With r2SCAN molecular dynamics, we obtain for the recoil ejection of H2S from the surface of MoS₂ monolayer with 8.6 added H atoms/nm² (recoil: 0.1942 eV to whole H₂S, direction: outward normal, surface attachment: 1 S-Mo bond, depth of group's S below highest atom: 0.66 Å, cell: 1.40 nm², temperature: 0 K, one trajectory) a H₂S displacement along the outward normal at t = 57.99 fs of 0.510 angstrom, a H₂S displacement along the outward normal at t = 130.59 fs of 1.01 angstrom, a H₂S displacement along the outward normal at t = 185.59 fs of 1.52 angstrom, a H₂S displacement along the outward normal at t = 225.19 fs of 2.01 angstrom, a H₂S displacement along the outward normal at t = 260.39 fs of 2.5 angstrom and a H₂S displacement along the outward normal at t = 297.79 fs of 3.02 angstrom.